DFT results

At the transition-state theory on HSE06-D3(BJ)//r2SCAN+rVV10 level, the reaction Ru(EtCp)(C7H8)* + H2 → RuH(C7H8)* + EtCpH on wurtzite CoO(0001) with 5.7 bridging OH per nm² (a model of cobalt's native oxide), carrying the product of Ru(EtCp)2 → C14H17Ru* + H* (by C-H scission, and then H2O leaves to the gas, taking the surface's OH with it) (cell footprint 1.40 nm², gas pressure set to 10 Pa) (remark: not checked against measurements; a higher saddle may lie on the way; a lower path may exist; a spin crossing wasn't calculated; the precursor's own reaction is doubtful) shows a Arrhenius activation energy of the reaction from the adsorbed state (250 °C) of 2.28 eV, a log10 of the rate constant of the reaction from the adsorbed state in s⁻¹ (250 °C) of -11.6, a log10 of the reverse rate constant in s⁻¹ (250 °C) of 4.9 and a log10 of the reaction probability per collision (250 °C) of -24.0.
According to transition-state theory on optB88-vdW//r2SCAN+rVV10, the reaction O-H* + Hf(NMe2)4 → O-Hf(NMe2)3* + HNMe2 (Hf(NMe2)4 = tetrakis(dimethylamido)hafnium) at a full inhibitor layer of butyl(dimethylamino)dimethylsilane (bound by SiMe2(nBu)(NMe2) + H* → SiC6H15* + C2H7N; 2.5 per nm²) on amorphous HfO2 with 6.7 OH per nm² (1.19 nm² cell, gas at 10 Pa) (remark: not checked against measurements; a surface atom is drawn up, over an unknown barrier; an unconfirmed saddle; one patch of a glass that a learned potential made; with estimated vibrations) has a log10 of the rate constant of the reaction from the adsorbed state in s⁻¹ (250 °C) of -17.1.
At the optB88-vdW//r2SCAN+rVV10 level, the reaction imidazole → C3H3N2* + H* (by C-H scission) on bare ruthenium(0001) (slab cell with a surface area of 1.01 nm²) (remark: not checked against measurements) shows a reaction energy (from the separated reactants to the adsorbed products) of -1.88 eV.
According to rev-vdW-DF2//r2SCAN+rVV10, the reaction O-H* + RuCpEt(CO)2 → O-RuEt(CO)2* + CpH (RuCpEt(CO)2 = dicarbonyl(cyclopentadienyl)(ethyl)ruthenium) at a full inhibitor layer of acetic acid (bound by AcOH + OH* → C2H3O2* + H2O; 3.4 per nm²), less one molecule per cell, on amorphous SiO<sub>2</sub> with 4.1 OH/nm² (slab cell with a surface area of 1.45 nm²) (remark: not checked against measurements; one patch of a glass that a learned potential made; the slab has a lower form) has a transition-state energy (relative to the separated reactants) of 0.88 eV, an activation barrier (from the adsorbed state) of 1.49 eV, a shift of the transition-state energy by the inhibitor (inhibited less uninhibited surface, each at its best site) of 0.45 eV, a reaction energy (from the separated reactants to the adsorbed products) of 0.28 eV and a reaction energy (from the separated reactants to the separated products) of 1.05 eV.
At the r2SCAN+rVV10 level, tris(acetylacetonato)rhodium adsorbed on amorphous Si3N4 with 4.3 NH2 and 4.3 NH per nm² (2.33 nm² cell) (remark: one patch of a glass that a learned potential made; the slab has a lower form) shows a change in the cell's dipole moment on adsorption (positive if its positive end points outward) of -0.11 e Å, a zero-point correction to the adsorption energy of 0.04 eV and a harmonic entropy of adsorption (250 °C, 1 bar) of -220 J/(mol K).
According to RPBE//r2SCAN+rVV10, the reaction O-H* + CoCp2 → O-Co(C5H5)* + CpH (CoCp2 = bis(cyclopentadienyl)cobalt) on model Ru native oxide: disordered RuO<sub>2</sub> overlayer on Ru(0001), 3.8 OH per nm² (slab cell with a surface area of 1.57 nm²) (remark: r2SCAN+rVV10 missed its lab check on barriers; crowded by its periodic images; its electronic state is in doubt; one patch of a glass that a learned potential made; the adsorbed molecule is an ion) has an activation barrier (from the adsorbed state) of 2.38 eV.
At the transition-state theory on r2SCAN+rVV10 level, the reaction HfCl4 → HfCl3* + Cl* at a full inhibitor layer of diethyl disulfide (bound by Et2S2 → 2 C2H5S*; 2.7 per nm²), less one molecule per cell, on bare copper(111) (cell footprint 1.48 nm², gas pressure set to 10 Pa) (remark: not checked against measurements; the inhibitors move aside, over an unknown barrier; the product can fall back, so it assumes a further step that takes 1 s; the reference layer relaxed to a lower form; with estimated vibrations) shows a log10 of the net rate per site in s⁻¹, ignoring competing reactions (150 °C) of 1.8, a log10 of the net rate per site in s⁻¹, ignoring competing reactions (250 °C) of 1.6 and a log10 of the net rate per site in s⁻¹, ignoring competing reactions (350 °C) of 1.5.
According to transition-state theory on r2SCAN+rVV10, the reaction [C4H9S]* + ZnEt2 → Et* + [C4H9S]ZnEt (ZnEt2 = diethylzinc) at a full inhibitor layer of butanethiol (bound by BuSH → C4H9S* + ½ H2; 5.6 per nm²) on bare TiN(100) (1.78 nm² cell, gas at 10 Pa) (remark: not checked against measurements; in the adsorbed product the ligand only bridges to the surface; other bonds change too; the reference layer relaxed to a lower form; with estimated vibrations) has a Arrhenius activation energy of desorption of the gaseous product (250 °C) of 0.96 eV, a log10 of the prefactor of desorption of the gaseous product in s⁻¹ (250 °C) of 17.5 and a log10 of the rate constant of desorption of the gaseous product in s⁻¹ (250 °C) of 8.3.
According to transition-state theory on rev-vdW-DF2//r2SCAN+rVV10, the reaction O-H* + Ru(tmm)(CO)3 → O-Ru(CO)3(tmm·H)* (Ru(tmm)(CO)3 = tricarbonyl(trimethylenemethane)ruthenium) at a full inhibitor layer of aniline (bound by aniline + OH* → C6H6N* + H2O; 2.7 per nm²), less one molecule per cell, on amorphous MoO3 with 4.1 OH per nm² (a model of molybdenum's native oxide) (1.46 nm² cell, gas at 10 Pa) (remark: not checked against measurements; a structure isn't fully relaxed; from a constrained structure, not a true saddle; one patch of a glass that a learned potential made; with estimated vibrations) has a log10 of the reverse rate constant in s⁻¹ (250 °C) of 8.8.
According to transition-state theory on r2SCAN+rVV10, the reaction MoOF4 → MoF4* + O* at a full inhibitor layer of butanethiol (bound by BuSH → C4H9S* + ½ H2; 6.1 per nm²) on bare tungsten(110) (cell footprint 1.48 nm², gas pressure set to 10 Pa) (remark: not checked against measurements; from a constrained structure, not a true saddle; the adsorbed precursor is ionized, so this holds only at about one per cell; the inhibitors move aside, over an unknown barrier; the top may be a constrained point on the way into the layer; with estimated vibrations) has a log10 of the net rate per site in s⁻¹, ignoring competing reactions (250 °C) of -4.6, a log10 of the net rate per site in s⁻¹, ignoring competing reactions (400 °C) of -3.5 and a log10 of the net rate per site in s⁻¹, ignoring competing reactions (550 °C) of -2.8.
At the optB88-vdW//r2SCAN+rVV10 level, the reaction Ru(C5H5)Et(CO)* + H2 → Ru(C5H5)Et(CO)(H2) (which leaves the surface, with the co-reactant's H-H bond parted) on AlN(0001), with NH2 on three in four of the top Al atoms and NH3 on the rest, carrying the product of RuCpEt(CO)2 → Ru(C5H5)Et(CO)* + CO (slab cell with a surface area of 1.00 nm²) (remark: not checked against measurements; the polar slab has an unscreened field; the precursor's own reaction is doubtful) shows an activation barrier (from the adsorbed state) of 0.69 eV, a transition-state energy (relative to the separated reactants) of 0.56 eV, a reaction energy (from the separated reactants to the adsorbed products) of -0.34 eV, a reaction energy (from the separated reactants to the separated products) of 0.31 eV and a desorption energy of the gaseous product of 0.65 eV.
At the r2SCAN+rVV10 level, the reaction Ru(cymene)(chd) → Ru(chd)* + cymene* (Ru(cymene)(chd) = (1,3-cyclohexadiene)(p-cymene)ruthenium) on bare Pt(111) (1.07 nm² cell) (remark: not checked against measurements; its electronic state is in doubt) shows a reaction energy (from the separated reactants to the adsorbed products) of -3.70 eV.
According to r2SCAN+rVV10, H2 adsorbed on a full inhibitor layer of HCOOH (bound by HCOOH → CHO2* + ½ H2; 7.2 per nm²) on bare Mo(110) (1.54 nm² cell) has a shortest distance from the molecule's H to the surface's O of 2.59 Å and a net Bader charge of the adsorbed molecule of 0.00 e.
At the ωB97M-V//r2SCAN+rVV10 level, the reaction O-H* + Zr(NMe2)4 → O-Zr(NMe2)3* + HNMe2 (Zr(NMe2)4 = tetrakis(dimethylamido)zirconium) at a full inhibitor layer of butanethiol (bound by BuSH + OH* → C4H9S* + H2O; 3.0 per nm²) on hydroxylated monoclinic ZrO2(-111), with 4.5 bridging OH per nm² (1.33 nm² cell) (remark: not checked against measurements; other bonds change too) shows a reaction energy (from the separated reactants to the adsorbed products) of -1.55 eV and a reaction energy (from the separated reactants to the separated products) of -1.78 eV.
At the transition-state theory on optB88-vdW//r2SCAN+rVV10 level, the reaction N-H* + Ru(dmbd)(CO)3 → N-Ru(CO)3(dmbd·H)* (Ru(dmbd)(CO)3 = tricarbonyl(2,3-dimethylbutadiene)ruthenium) on NH<sub>2</sub>/H-terminated Si(100)-(2×1) (one of each per dimer, all NH<sub>2</sub> on the same side of the dimer row) (cell footprint 1.18 nm², gas pressure set to 10 Pa) (remark: r2SCAN+rVV10 missed its lab check on sticking probabilities; a lower path may exist; the product can fall back, so it assumes a further step that takes 1 s; with estimated vibrations) shows a log10 of the net rate per site in s⁻¹, ignoring competing reactions (150 °C) of -18.5, a log10 of the net rate per site in s⁻¹, ignoring competing reactions (250 °C) of -17.8, a log10 of the net rate per site in s⁻¹, ignoring competing reactions (350 °C) of -17.3 and a log10 of the net rate per site in s⁻¹, ignoring competing reactions (450 °C) of -16.9.
According to transition-state theory on HSE06-D3(BJ)//r2SCAN+rVV10, tricarbonyl(trimethylenemethane)ruthenium adsorbed on a full inhibitor layer of butanethiol (bound by BuSH + OH* → C4H9S* + H2O; 5.8 per nm²) on hydroxylated hexagonal La<sub>2</sub>O<sub>3</sub>(0001) (10.0 OH/nm²) (cell footprint 1.20 nm², gas pressure set to 10 Pa) (remark: not checked against measurements; the slab has a lower form; the surface has many forms, and lower ones may exist; with estimated vibrations) has a log10 of the equilibrium fractional coverage by the intact molecule, ignoring reactions (250 °C) of -11.4.
According to r2SCAN+rVV10, the reaction Co(CO)2* + H2 → CoH(CO)2* + H* (with that H on an atom that held the fragment) on amorphous Al<sub>2</sub>O<sub>3</sub> carrying chemisorbed O-Co(CO)<sub>2</sub>* (from CoCp(CO)2 + O-H*, CpH eliminated), 7.2 OH per nm² (slab cell with a surface area of 1.11 nm²) (remark: one patch of a glass that a learned potential made; the slab has a lower form) has a length of the new H-O bond in the product of 1.00 Å and a length of the new Co-H bond in the product of 1.54 Å.